| Formula | Space group | Functional | Calculated E_g [eV] |
|---|---|---|---|
| K2TiO3 | Cmcm | DD-r2SCANH | 6.93 |